VSn2 [P6222, no. 180], (0001) surface, film thickness 4.9 Å / GGA-PBEsol / specific surface energy 1.05 J m-2